Task: estimate the rigid-ion Morse (force field) result for ordered Sn₀.₅Ge₀.₅O₂ (space group Cmmm, No. 65) (-2% (001) biaxial strain).
Answer: E_strain 13.23 meV/atom and average in-plane normal stress (+ tensile, − compressive) -10.24 GPa

Task: estimate the GGA-PBE result for LaYNb2O8 (space group C2) (-1.5% uniaxial strain along [010], other dimensions held).
Answer: E_strain 1.689 meV/atom and axial stress under uniaxial loading (tensile positive) -2.698 GPa

Task: estimate the MACE-MPA-0 (machine-learned potential) result for ordered Sc₀.₈In₀.₂N (space group R3̄m, No. 166) (-1.6% (0001) biaxial strain).
Answer: E_strain 8.989 meV/atom and average in-plane normal stress (+ tensile, − compressive) -7.823 GPa

Q: What does PET-OMAD-S (machine-learned potential) give for ordered Ga₀.₅Al₀.₅P₀.₅As₀.₅ (space group Pmm2, No. 25) (uniaxially strained by -2.4% along [010])?
A: The E_strain is 4.283 meV/atom and the axial stress under uniaxial loading (tensile positive) is -2.677 GPa.

Task: estimate the GGA-PBE result for the Mg-Tl-Ga compound Mg₁₀TlGa (space group C2, No. 5) (-4.5% (001) biaxial strain) (remark: doubtful).
Answer: E_strain 15.96 meV/atom

Q: What does PET-OMat-S (machine-learned potential) give for CuZnSe₂ (copper zinc selenide) (space group R3m, No. 160) (biaxially strained by +2% in the (0001) plane, cell otherwise fixed)?
A: The E_strain is 7.518 meV/atom and the average in-plane normal stress (+ tensile, − compressive) is 2.602 GPa.

Q: What does PBE+D3 give for Au3AgIn (space group P3m1) (-2% biaxial strain in the (0001) plane) (remark: doubtful)?
A: The E_strain is 4.335 meV/atom.

Task: estimate the MACE-MPA-0 (machine-learned potential) result for AlTaS₄ (aluminum tantalum sulfide) (space group Cmmm, No. 65) (uniaxially strained by -1% along [100]).
Answer: E_strain 1.281 meV/atom and axial stress under uniaxial loading (tensile positive) -2.002 GPa

Q: What does SevenNet-l3i5 (machine-learned potential) give for ordered Ga₁.₅Al₀.₅O₃ (space group R3, No. 146) (uniaxially strained by +2.4% along [112̄0])?
A: The E_strain is 4.726 meV/atom and the axial stress under uniaxial loading (tensile positive) is 6.489 GPa.

Task: estimate the GFN1-xTB (tight binding) result for ordered GaP₀.₅As₀.₅ (space group P3m1, No. 156) (biaxially strained by +2.4% in the (0001) plane, cell otherwise fixed).
Answer: E_strain 12.22 meV/atom and average in-plane normal stress (+ tensile, − compressive) 3.308 GPa

Q: What does GGA-PBE give for ordered Zr₀.₂₅Ti₀.₇₅O₂ (space group P1, No. 1) (+1% (001) biaxial strain)?
A: The E_strain is 1.387 meV/atom and the average in-plane normal stress (+ tensile, − compressive) is 1.961 GPa.

Task: estimate the GGA-PBE result for a sheet of WSe2 (+1% biaxial strain in its plane).
Answer: E_strain 2.650 meV/atom and avg. in-plane σ2D (tension > 0) 1.361 N/m

Task: estimate the GGA-PBEsol result for the Ni-Al compound Ni₃Al₅ (space group P4/mmm, No. 123) (-1% (001) biaxial strain).
Answer: E_strain 1.217 meV/atom and average in-plane normal stress (+ tensile, − compressive) -1.229 GPa

Task: estimate the GGA-PBE result for YAl₃O₆ (yttrium aluminum oxide) (space group C2/m, No. 12) (-0.75% (001) biaxial strain).
Answer: E_strain 1.511 meV/atom and average in-plane normal stress (+ tensile, − compressive) -2.516 GPa

Task: estimate the PET-OMat-S (machine-learned potential) result for Li₁₆N₈Nb₂O (space group R3̄, No. 148) (biaxially strained by +1.6% in the (0001) plane, cell otherwise fixed).
Answer: E_strain 2.917 meV/atom and average in-plane normal stress (+ tensile, − compressive) 2.863 GPa

Task: estimate the PET-OMat-S (machine-learned potential) result for Ag3Cu3Sn2 (space group Amm2) (-1% biaxial strain in the (010) plane).
Answer: E_strain 1.113 meV/atom and average in-plane normal stress (+ tensile, − compressive) -0.824 GPa

Task: estimate the MACE-MPA-0 (machine-learned potential) result for Cd₄Hg₂SeTe₅ (space group P3m1, No. 156) (+2.4% (0001) biaxial strain).
Answer: E_strain 8.400 meV/atom and average in-plane normal stress (+ tensile, − compressive) 1.544 GPa

Q: What does GGA-PBE give for CoWP (space group Pnma) (+0.5% biaxial strain in the (001) plane)?
A: The E_strain is 0.850 meV/atom and the average in-plane normal stress (+ tensile, − compressive) is 2.229 GPa.

Q: What does MACE-MPA-0 (machine-learned potential) give for monoclinic aluminum niobate (uniaxially strained by +1.2% along [100])?
A: The E_strain is 0.983 meV/atom and the axial stress under uniaxial loading (tensile positive) is 2.097 GPa.

Q: What does GFN1-xTB (tight binding) give for Sn2Ge5Si (space group P3m1) (+3.38% shear strain between [11-20] and [1-100])?
A: The E_strain is 2.078 meV/atom and the τ_shear is 0.685 GPa.

Q: What does PET-OMat-S (machine-learned potential) give for ordered Si₀.₅Ge₀.₂₅Sn₀.₂₅ (space group P3m1, No. 156) (biaxially strained by -4.5% in the (0001) plane, cell otherwise fixed)?
A: The E_strain is 39.90 meV/atom and the average in-plane normal stress (+ tensile, − compressive) is -6.486 GPa.

Task: estimate the PBE+D4 result for In₂GaAs₃ (indium gallium arsenide) (space group I4̄m2, No. 119) (+1.2% (001) biaxial strain).
Answer: E_strain 1.884 meV/atom and average in-plane normal stress (+ tensile, − compressive) 0.902 GPa

Q: What does r²SCAN+D3(BJ) give for a 2D sheet of Bi₂SeTe₂ (biaxially strained in plane by -2%)?
A: The E_strain is 7.106 meV/atom and the avg. in-plane σ2D (tension > 0) is -1.802 N/m.

Q: What does PET-MAD-S 1.6 (machine-learned potential) give for rhombohedral antimony (space group R3̄m, No. 166) (-0.5% (0001) biaxial strain)?
A: The E_strain is 0.336 meV/atom and the average in-plane normal stress (+ tensile, − compressive) is -0.333 GPa.